Crystal  Symmetry  Method  Crystal density [g/cm³]  E_hull (compound itself excluded from the hull) [meV/atom]  Cohesive energy [eV per atom]
Sr2ZnMoO6  P21/c, No. 14  r2SCAN meta-GGA  5.78  2  5.37